[r2SCAN] TaVN2 (#123): DOS within ~0.2 eV of EF = 0.502 states/eV per atom, spin polarisation near the Fermi level = 41.94 %, highest spin magnetic moment among all atomic sites = 1.961 μ_B
[r2SCAN] δ-NbN, at the lattice parameters of ZrN: DOS within ~0.2 eV of EF = 0.569 states/eV per atom
[r2SCAN] AgAl (#156): DOS within ~0.2 eV of EF = 0.251 states/eV per atom, ⟨vF⟩ = 8.384 10⁵ m/s
[r2SCAN] W3Ge2Si4 (Cm): DOS within ~0.2 eV of EF = 0.088 states/eV per atom